First-principles data

an As vacancy near the interface of pseudomorphic Al0.25Ga0.75As on GaAs(001) (3.5 Å into the GaAs from interface 1, at a site bonded to 4 Ga) was studied in HISS (remark: one site in one model; shallow levels aren't counted; the defect moves or rebonds away from this site), where its stable charge state at the VBM of GaAs equals 3 e and its stable charge state for the Fermi level at the GaAs conduction band minimum equals -3 e. Within r²SCAN-D4//ωB97X-D3(BJ), the reactant complex of the gas-phase abstraction Rh(acac)3 + CH3 → Rh(CH3C(O)CHC(CH2)O)(acac)2 + CH4 (doublet; acac: acetylacetonate) (remark: not checked against measurements) is found to have a 298 K enthalpy referenced to the isolated reactants of -7.3 kJ/mol. Within PBEsol on HSE06 geometries, a defect pair of an oxygen vacancy and sulfur on the oxygen site in wurtzite zinc monoxide (charge +1, spin 1/2, about Cs symmetry, nucleus: Zn with 3 O at 1.93 to 1.94 Å, 3.07 Å from the atom with the most spin, mean of 2 alike) (remark: this charge is never the stable one) is found to have a ⁶⁷Zn quadrupolar coupling constant C$_{Q}$ of 42.3 MHz and a local spin population from Voronoi analysis of 0.137 electrons. Within DFT (r2SCAN), Zn and Ge co-doped wurtzite GaN (25% and 25% of cation sites, respectively) (fully relaxed, one Ga$_{24}$Zn$_{12}$Ge$_{12}$N$_{48}$ SQS, lowest unconstrained polarization switching pathway found for 48 f.u.) (remark: not checked against measurements) is found to have a polarization switching barrier of 111.2 meV per formula unit. Within rev-vdW-DF2 on r²SCAN+rVV10 geometries, one Ar atom in TiSi$_{2}$O$_{6}$ glass (remark: not checked against measurements; a learned potential made the glass; in some cells counted from a lower form of the glass) is found to have an incorporation energy at the lowest-energy site (relative to the isolated gas species, negative if bound, median of 5 supercells) of -0.22 eV. Within r²SCAN+rVV10, the ligand transfer F* + Si(CH3)4 → CH3* + SiF(CH3)3, which hands CH3 to a top Li atom (originally bonded to 5 F) on LiF(100) (1.18 nm² cell) (remark: this method missed its lab check on barriers; a lower path may exist) is found to have an intrinsic barrier from the adsorbed state of 2.96 eV, an energy of the TS referenced to the separated reactants of 2.64 eV and an E$_{a}$,rev (from the adsorbed products) of 0.01 eV. Within DFT (r2SCAN), an ordered alloy with Bi on 1 of 16 Ge sites in Ge in Fd-3m (neutral Ge15Bi cell of symmetry F-43m, in tension along [111], other stresses relaxed) is found to have a true stress at 11.9% elongation of 9.81 GPa. the reaction Hf(N(CH3)2)3(NH2)(Cp)* → Hf(N(CH3)2)3Cp(NH)* + H* on Hf/N-terminated HfN(100) was studied in harmonic transition-state theory on optB88-vdW//rev-vdW-DF2 (remark: the same calculation in rev-vdW-DF2 missed its lab check on barriers; only an estimate, as no saddle converged), where its log10 k$_{f}$(200 °C) in s⁻¹ equals 2.1, its log10 k$_{f}$(300 °C) in s⁻¹ equals 3.9, its log10 k$_{f}$(400 °C) in s⁻¹ equals 5.2 and its lg(k$_{rev}$/s⁻¹) at 300 °C, site-normalised, unit coverages equals -5.9. Within hybrid DFT (HSE06), interstitial O near the interface of amorphous Al2O3 on amorphous SiO2 (2.0 Å into the amorphous Al2O3 from interface 1, bonded to 3 Al at charge +2, bonded to 4 Al at charge -2) (remark: one site in one model; a metastable level; includes a wider rearrangement of the stack; the defect moves or rebonds away from this site; not converged with the cell's size; this method missed its lab check) is found to have an energy of the vertical +1 → 0 charge transition level measured from the valence band edge of amorphous Al$_{2}$O$_{3}$ of 3.04 eV, a lattice relaxation energy following the vertical +1 → 0 transition of 1.79 eV, an energy of the vertical 0 → +1 charge transition level measured from the valence band edge of amorphous Al$_{2}$O$_{3}$ of -0.12 eV, a lattice relaxation energy following the vertical 0 → +1 transition of 1.36 eV and a ΔQ (+1/0) of 3.0 amu^½ Å. Interstitial Ar in Ni2Si in Pnma (another low site, Ar takes a site of Si and pushes that atom out, Ar next to 10 Ni and 1 Si, host Si/Ni displaced off the lattice sites, 0.21 Å from the nearest ideal Si site) was studied in DFT (r2SCAN), where its ħω_min of the three Ar normal modes (frozen host) equals 26 meV, its energy quantum of the second-highest of the three localised argon vibrations with the host held fixed equals 27 meV and its highest of the three localised-mode energies of argon (frozen host) equals 30 meV. The recoil ejection of Hf from the surface of ($\bar{1}$11) surface of monoclinic HfO$_{2}$, originally clean, then Br-substituted (O replaced by 2 Br, 3.1 per nm²) (out-of-plane outward kick to Hf, surface bonds 5 Hf-O and 2 Hf-Br, 2.43 Å below the highest atom, 1.31 nm² cell, T 0 K) was studied in PBEsol on r²SCAN geometries (remark: not checked against measurements), where its unrelaxed removal energy of neutral Hf (all atoms fixed) equals 23.21 eV. loss of one H atom from adsorbed CH$_{2}$NH to the surface, forming CH$_{2}$N* and H*, on Al-terminated NiAl(100) was studied in rev-vdW-DF2 (remark: not checked against measurements), where its reaction energy with each species adsorbed separately equals 0.37 eV. the dissociation of adsorbed CH$_{3}$CH$_{2}$OH into adsorbed CH$_{3}$CH$_{2}$O and H on O-precovered Mo(110) (10.7 O atoms per nm²) (supercell area of 1.12 nm²) was studied in harmonic transition-state theory on RPBE//rev-vdW-DF2 (remark: the layer has a lower arrangement that the search missed), where its log10 k$_{f}$(200 °C) in s⁻¹ equals 5.8, its log10 k$_{f}$(300 °C) in s⁻¹ equals 7.0 and its log10 k$_{f}$(400 °C) in s⁻¹ equals 7.9. Within hybrid DFT (HSE06), osmium on the zirconium site in m-zirconium(IV) oxide (charge +1, spin 3/2, about C1 symmetry, nucleus: O with 1 Os at 1.90 Å and 2 Zr at 2.12 to 2.23 Å, 1.9 Å from the atom with the most spin) is found to have a spin-up minus spin-down p occupation in the atom's PAW sphere of 0.127 electrons. Within DFT (r2SCAN), an In atom (with a share of the trapped electrons; neighbours O at 2.04, 2.07, 2.09 and 2.12 Å; nearest metal In at 3.14 Å; 5.09 Å from the defect) at interstitial H (charge -1; as a hydroxyl; nearest metals In at 2.5 Å, In at 2.7 Å, In at 2.9 Å, In at 2.9 Å and In at 3.1 Å) in In$_{2}$O$_{3}$ in the amorphous phase (remark: a learned potential made the glass; the structure isn't a minimum in HSE06; it may ionize in a larger cell; metals trap two of the electrons, and in HSE06 such forms are almost never as stable as charge +1) is found to have a change in s-orbital occupation in the atomic sphere relative to the same atom in the defect-free structure of 0.04. Within LC-ωPBE-D3(BJ)/SMD//B3LYP-D4, the aqueous cleavage of the Hf-O bond of Hf(OSiH3)2(OH)-OSiH3 (a cluster model of a silicate of Hf) by H2O2 (keeping its O-O bond) (3 further explicit waters, etchant at 1 mol/L, a path on which the metal first binds the new group) (remark: this method missed its lab check; includes the metal's uptake of water; the metal may hold too few waters; forms with a further bridge, which can be much lower, were left out) is found to have a Gibbs free energy of the product complex relative to the separated reactants at 25 °C of -19.1 kJ/mol. A Zn atom (bonded to 3 O; to 4 O without the defect; 2.35 Å from the defect) at an O vacancy (charge +2; the missing O was bonded to 1 In and 3 Zn; nearest metals Zn at 2.3 Å, Zn at 2.3 Å, Zn at 2.5 Å, In at 2.5 Å and Zn at 3.1 Å) in non-crystalline In-Zn oxide of metal composition In:Zn = 1:3 was studied in DFT (r2SCAN) (remark: such values missed their lab check; a learned potential made the glass; includes a lasting rearrangement of the glass), where its C_Q (e²qQ/h) of ⁶⁷Zn equals 49.8 MHz and its electric-field-gradient (EFG) asymmetry η equals 0.17. Within HSE06 on r²SCAN geometries, a Ga atom (bonded to 4 O at 1.85 to 1.88 Å) (the higher in coupling of 2 such) in non-crystalline In-Ga oxide of metal composition In:Ga = 1:2 (melt-quench model no. 3, without defects) (remark: such values missed their lab check; a learned potential made the glass) is found to have a ⁷¹Ga QCC (C_Q) of 17.1 MHz. Within binary-encounter-Bethe (BEB) theory on G0W0 levels//ωB97X-D3(BJ), gaseous GeMe2I2 (name: diiododimethylgermane) (remark: not checked against measurements) is found to have a 70 eV total electron ionisation (EI) cross-section of 20.8 Å², a 100 eV total electron ionisation (EI) cross-section of 19.2 Å², a 200 eV total electron ionisation (EI) cross-section of 14.2 Å², a 500 eV total electron ionisation (EI) cross-section of 7.84 Å² and a 1000 eV total electron ionisation (EI) cross-section of 4.64 Å². An In atom (with a share of the trapped electrons; neighbours O at 2.11, 2.30, 2.44 and 2.55 Å; nearest metal Ga at 2.75 Å; 3.47 Å from the defect) at interstitial H (charge -1; as a hydroxyl; nearest metals Ga at 2.5 Å, Zn at 2.7 Å, In at 2.7 Å, Ga at 3.0 Å and In at 3.0 Å) in amorphous In-Ga-Zn oxide (In:Ga:Zn = 1:4:1) was studied in DFT (r2SCAN) (remark: such values missed their lab check, which had only other elements; a learned potential made the glass; it may ionize in a larger cell; metals trap two of the electrons, and in HSE06 such forms are almost never as stable as charge +1; includes a lasting rearrangement of the glass), where its ¹¹⁵In NMR quadrupolar coupling parameter C_Q equals -403 MHz and its electric-field-gradient (EFG) asymmetry η equals 0.72. Within r²SCAN on HSE06 geometries, gold on the titanium site in tetragonal strontium titanium trioxide (q = -2, S = 1/2, approximately C1 symmetry) (remark: this charge is never the stable one; some of the distortion may be the host's own) is found to have a combined contribution of all gold atoms to the net spin magnetisation of 0.52 electrons, a combined contribution of all oxygen atoms to the net spin magnetisation of 0.38 electrons, a combined contribution of all strontium atoms to the net spin magnetisation of -0.01 electrons and a combined contribution of all titanium atoms to the net spin magnetisation of 0.12 electrons. A Hf atom (bonded to 4 O at 1.92 to 2.27 Å and 1 Si at 2.81 Å; 2.0 Å from the defect's centre; 1.6 Å into the amorphous HfSiO4 from the interface) at an O vacancy (charge 0; 2.8 Å into the amorphous HfSiO4 from the interface) in a stack of HfSiO4 on Si(001) was studied in hybrid DFT (HSE06) (remark: one small model of the interface; includes a wider rearrangement of the stack; atoms move off their sites), where its q$_{IAO}$(Hf) in the ground state equals 1.50 e. inward diffusion of F at the Si/Ti-terminated TiSi(210) surface (axes b < c < a, the most weakly bound atom of an adsorbed layer of 10.3 F atoms/nm² (10 per cell), with the others left on the surface, from its most stable site on the surface to that up to 2.15 Å deep) was studied in rev-vdW-DF2 + harmonic transition-state theory (remark: not checked against measurements; metastable, as a structure with a displaced host atom lies lower), where its log₁₀ rate constant (s⁻¹) at 200 °C equals -12.7, its log₁₀ rate constant (s⁻¹) at 300 °C equals -8.3 and its log₁₀ rate constant (s⁻¹) at 400 °C equals -5.2. Within hybrid DFT (HSE06), iron on the hafnium site in HfSiO$_{4}$ (hafnium(IV) silicate) in #141 (charge +1, spin 7/2, about C1 symmetry, nucleus: O with 1 Si at 1.61 Å and 1 Hf at 2.20 Å, 2.43 Å from the atom with the most spin) is found to have a ¹⁷O A-tensor eigenvalue of smallest magnitude of -3.22 MHz, a ¹⁷O HFC principal value A$_{ii}$ (second largest in magnitude) of -6.06 MHz, a ¹⁷O A-tensor eigenvalue of largest magnitude of -26.8 MHz and a core-polarization contribution to the ¹⁷O isotropic hyperfine coupling constant of 7.45 MHz.